r2SCAN run on LaCoGe3 (space group Cmmm) finished: energy of formation = -0.50 eV per atom
r2SCAN run on Zr6Ru5Pt (space group Immm) finished: nearest neighbours (Zr–Ru) = 2.81 Å, nearest neighbours (Zr–Pt) = 2.85 Å
r2SCAN run on Ba5GeSi2 (space group I4/mcm) finished: permittivity at 633 nm (ε1) = 5.3, permittivity at 633 nm (ε2) = 15
r2SCAN run on GdAcV2O8 (space group I-4m2) finished: other spins edge below the valence band top = 0.02 eV, other spins edge above the conduction band bottom = 0.07 eV
r2SCAN+rVV10 run on C26H48N2O4 (space group P-1) finished: electrons per atom (filled shells, C 2p) = 3.0, band centre from the valence band top (filled shells, C 2p) = -3.72 eV, electrons per atom (filled shells, H 1s) = 0.7, band centre from the valence band top (filled shells, H 1s) = -4.07 eV, electrons per atom (filled shells, O 2p) = 4.7, band centre from the valence band top (filled shells, O 2p) = -3.04 eV
r2SCAN run on K3NpO4(OH)2·2H2O (space group P2_1/c) finished: bulk over shear modulus = 2.14, longitudinal sound speed = 3.87 km/s, transverse sound speed = 2.08 km/s, mean sound speed = 2.32 km/s, Debye temperature = 300 K, minimum lattice thermal conductivity = 0.84 W/(m K)
r2SCAN+rVV10 run on CsCl-type KI finished: distance to the next valence band = 1.40 eV
r2SCAN run on Y6Co2Au (space group Immm) finished: sizes of spin moments (with spin-orbit coupling, Co) = 1.08 μB
r2SCAN run on CaLa2Ga2 (space group P4/mbm) finished: magnetisation = 0.084 T, spin polarisation at Fermi level = -9 %
r2SCAN run on MnFe2CuN (space group P4/mmm) finished: electrons per atom (filled shells, N 2p) = 4.4, band centre from the Fermi level (filled shells, N 2p) = -6.67 eV
r2SCAN run on Mg2CoRhAs2 (space group Ibam) finished: electrons per atom (filled shells, Co 3d) = 7.9, band centre from the Fermi level (filled shells, Co 3d) = -2.11 eV, electrons per atom (filled shells, Rh 4d) = 8.5, band centre from the Fermi level (filled shells, Rh 4d) = -2.84 eV, electrons per atom (filled shells, As 4s) = 1.7, band centre from the Fermi level (filled shells, As 4s) = -11.99 eV
r2SCAN run on Tb3Ir2Ge3 (space group Cmcm) finished: energy of formation = -1.02 eV per atom